DFT results

With DFT-r2SCAN, we obtain for a 2D form of ordered GeS₁.₅Se₀.₅ a formation energy of -0.2 eV/atom.
Calculations on Fe₅Co₃Pt₂ (space group P4/mmm) with DFT-r2SCAN yield a formation energy of -0.3 eV/atom.
With PET-OMAD-S (machine-learned potential), we obtain for WMoGe2 (space group P-6m2) a formation energy of 0.0 eV/atom.
Calculations on Ti₃Mn₄Cr (space group Im3̄m) with MACE-MPA-0 (machine-learned potential) yield a formation energy of -0.2 eV/atom.
With DFT-PBEsol, we obtain for PtBiSe (space group P2₁3) a formation energy of -0.4 eV/atom.
Calculations on ordered GeTe₀.₂₅Se₀.₇₅ (space group R3̄m) with PET-OMAD-S (machine-learned potential) (remark: doubtful: it includes the strain energy of another functional's geometry) yield a formation energy of -0.2 eV/atom.
Calculations on ZrTi₅BSb₂ (space group Amm2) with DFT-PBEsol yield a formation energy of -0.6 eV/atom.
With DFT-r2SCAN, we obtain for NaBTiO₄ (space group I4̄) a formation energy of -2.8 eV/atom.
With DFT-HSE06, we obtain for TiNbCoSi₂ (space group C2/m) a formation energy of -0.7 eV/atom.
With DFT (LDA), we obtain for La₃As₂S (space group Immm) (remark: doubtful: it includes the strain energy of another functional's geometry) a formation energy of -1.8 eV/atom.
With DFT-HSE06, we obtain for Co8MnAl3Ga4 (space group Pm-3m) (remark: doubtful: it includes the strain energy of another functional's geometry) a formation energy of -0.3 eV/atom.
With PET-OMAD-S (machine-learned potential), we obtain for Cd₂HgSeTe₂ (space group Cm) a formation energy of -0.3 eV/atom.